Task: estimate the ωB97X-D3(BJ) result for gaseous SnHBr (name: bromohydridotin).
Answer: Sn–H interatomic distance 1.765 Å, Sn–Br interatomic distance 2.498 Å and θ(Br–Sn–H) 93 deg

Q: What does B2GP-PLYP-D3(BJ)//ωB97X-D3(BJ) give for the gas-phase reaction e + Ru(OH)2 → OH⁺ + Ru(OH) + 2e (remark: not checked against measurements)?
A: The thermochemical threshold at 0 K is 16.93 eV.

Q: What does harmonic transition-state theory on rev-vdW-DF2 give for the reaction chain-C6* → 2 CCC* on Si-terminated tetragonal WSi2(112) (chain-C6: a chain of bare carbon atoms) (remark: this method missed its lab check on barriers; the surface itself rearranges)?
A: The log10 of the reverse rate coefficient in s⁻¹ per surface site at 300 °C, for unit coverages of the reacting species is -3.7.

Q: What does r2SCAN-D4//PBE0-D3(BJ) give for the gas-phase reaction PH2(NiPr2) → PH3 + iPrN=CMe2 (remark: not checked against measurements)?
A: The heat of reaction at 298 K (ΔH, negative if exothermic) is 41.1 kJ mol⁻¹.

Q: What does r2SCAN ΔSCF on r2SCAN+rVV10 geometries give for a C atom (bonded to H and 2 C, and to Mo of the surface) of intact adsorbed CoCp2 on pristine Mo(110) (at a coverage of 0.89/nm²) (remark: not checked against measurements; partly dissociated, with a bond stretched by over 18%)?
A: The ΔE_B(C 1s) relative to C bound to 4 H in CH4(g), with the adsorbate-free work function φ added to the Fermi-referenced E_B is -2.49 eV, the initial-state (IS) shift of the C 1s core-electron binding energy from that of C attached to 4 H in gaseous CH4, corrected by adding the adsorbate-free surface's work function is 1.80 eV and the C 1s binding-energy shift due to final-state effects, relative to carbon bonded to 4 hydrogen atoms in gaseous CH4, after adding the work function of the surface without adsorbates is -4.29 eV.

Task: estimate the PBEsol + Boltzmann transport with a constant relaxation time result for LaPd2Ga2 (P4/nmm) (r²SCAN geometry) (remark: the same calculation in r2SCAN missed its lab check on Hall coefficients for a constant mean free path; a lower, magnetic state may exist; the mean Hall coefficient's sign depends on the scattering that is assumed; so anisotropic that a polycrystal's value can lie far from the mean).
Answer: ordinary low-field Hall coefficient R_H for B ∥ a at 295 K (negative for electrons) -0.456 ×10⁻¹⁰ m³/C, low-field ordinary R_H (295 K, H ∥ c) 1.08 ×10⁻¹⁰ m³/C and ordinary ⟨R_H⟩ (295 K, B → 0, orientation average) 0.057 ×10⁻¹⁰ m³/C

Task: estimate the rev-vdW-DF2//r2SCAN+rVV10 result for 2,2,6,6-tetramethyl-3,5-heptanedione (enol) adsorbed on amorphous SiO2 with 2.1 OSiMe3 and 2.1 OH per nm² (undissociated, 0.69 molecules/nm²) (remark: not checked against measurements; distant slab atoms move, so it may depend on the cell's size; one small patch, and a learned potential made the glass; the surface is metastable, as it has a lower form; at best metastable, as a reacted form is lower in r2SCAN+rVV10).
Answer: ΔE_ads (negative means binding) -0.77 eV

Q: What does DFT-HSE06 give for N occupying the oxygen site in amorphous 5:1:6 In-Ga-Zn oxide (O position, pre-defect bond distances (Å): 2.03 (In), 2.05 (Zn), 2.09 (In), 2.44 (Zn)) (remark: a learned potential made the glass; not checked against measurements, and a related check on crystals missed; one site in one model)?
A: The energy of reaction of ½N2 with the oxygen vacancy of charge 0 to give a filled site of charge -1 (Fermi level at the bottom of the conduction band, negative if energetically favourable) is 1.98 eV and the energy of reaction of ½N2 with the oxygen vacancy of charge +2 to give a filled site of charge -1 (Fermi level at the bottom of the conduction band, negative if energetically favourable) is 1.68 eV.

Task: estimate the r2SCAN + T-matrix and Boltzmann transport result for the point defect As_N in beta-Si3N4 (P63/m) (N Wyckoff site 6h, +2 charge state, As displaced into a vacancy-interstitial-like configuration, defect density 1 × 10²⁰ cm⁻³, without phonon-carrier scattering) (remark: this method missed its lab check on dopants that give free carriers; the defect's scattering is probably a little low; this method makes the pure crystal's conductivity far too high).
Answer: average phonon-defect relaxation rate 1/τ at 2 THz, force-constant change only 9.4 ns⁻¹, average phonon-defect relaxation rate 1/τ at 3 THz, force-constant change only 180 ns⁻¹, average phonon-defect relaxation rate 1/τ at 4 THz, force-constant change only 190 ns⁻¹, average phonon-defect relaxation rate 1/τ at 6 THz, force-constant change only 190 ns⁻¹, average phonon-defect relaxation rate 1/τ at 8 THz, force-constant change only 170 ns⁻¹ and average phonon-defect relaxation rate 1/τ at 12 THz, force-constant change only 200 ns⁻¹

Q: What does DFT-r2SCAN give for a Zn atom (bonded to 4 O at 1.92 to 2.02 Å) in a-InGaZnO (In:Ga:Zn = 3:1:2) (pristine structure from quench run 1) (remark: such values missed their lab check; a learned potential made the glass; the sign means little, as η is near 1)?
A: The ⁶⁷Zn C_Q is -11.1 MHz and the quadrupole asymmetry parameter η is 0.90.

Task: estimate the rev-vdW-DF2 result for AlMe3 adsorbed on TiN(111), with a full layer of O in the places of the next N (undissociated, 1.08 molecules/nm²) (remark: not checked against measurements; an idealized termination; at best metastable, as a reacted form is lower in r2SCAN+rVV10; a bond of the surface opens).
Answer: E_ads (vs. ½ Al2Me6) -0.46 eV

Task: estimate the DFT-HSE06 result for a N2 molecule at an interstitial site in amorphous InGaZnO with an In:Ga:Zn ratio of 3:1:1 (cavity-adjacent site, molecular η¹-N2 when q = 0, terminal N not metal-coordinated, bound N at r(In–N) = 2.59 Å, E_C − E_F = 0, relative to N2(g)) (remark: a learned potential made the glass; not checked against measurements; without dispersion; one site in one model).
Answer: ΔE_f (charge 0) 1.71 eV

Q: What does DFT-r2SCAN give for the N_Si–N_Si center in Si-I (charge 0, D3d symmetry, local vibrational mode: the 2nd highest of 2, shared by the defect's N and N, 2-fold degenerate)?
A: The mode kinetic energy fraction on one of the two defect N atoms is 0.41, the E_kin(atom)/E_kin(mode) for the other of the two N atoms in the defect is 0.38, the squared amplitude of the normalized mass-weighted eigenvector on a Si atom 1.83 Å from the defect N, largest of 6 such values is 0.04, the squared amplitude of the normalized mass-weighted eigenvector on a Si atom 1.83 Å from the defect N, 2nd largest of 6 such values is 0.04, the fraction of the mode's kinetic energy on a Si atom 1.83 Å from the defect's N atom (3rd largest fraction among 6 such atoms) is 0.03 and the 4th largest fractional contribution to the mode kinetic energy among the 6 Si neighbours 1.83 Å away from the N of the defect is 0.03.

Q: What does HISS give for interstitial Cl in amorphous In-Ga-Zn-O with an In:Ga:Zn atomic ratio of 4:2:3 (at a site where it rests at charge -1 as a chloride ion, with Cl bonded to Zn at 2.25 Å, In at 2.73 Å, Zn at 2.74 Å, Fermi level at the conduction band minimum, against ½Cl2) (remark: a learned potential made the glass; not checked against measurements; one site in one model)?
A: The ΔE_f (charge -1) is -0.94 eV.

Q: What does PBE0-D3(BJ) give for gaseous Hf(MeCp)(OiPr)3?
A: The shortest Hf-C bond in the coordination sphere of the central atom is 2.507 Å, the d_max(Hf-C), center to ligand is 2.542 Å, the R(Hf-O), central atom-ligand is 1.923 Å, the central Hf atomic charge from intrinsic atomic orbitals is 1.47 e and the central-atom Hf charge from Bader charge analysis is 2.56 e.

Q: What does r2SCAN+rVV10 give for the reaction Si-O + NH3 → Si-NH2 + H-O of one molecule with one Si-O bond in borophosphosilicate glass with three B and two P to 14 Si (modelled as Si28B6P4O75) (at one 1.61 Å bond picked as typical, with the attacked Si bonded to 4 O, and the leaving O to 2 Si at an angle of 150° to the bond, before the molecule comes) (remark: the glass is a bond-switching model)?
A: The net atomic charge on the attacked Si (Bader) is 3.27 e and the partial charge (Bader) on the leaving O is -1.63 e.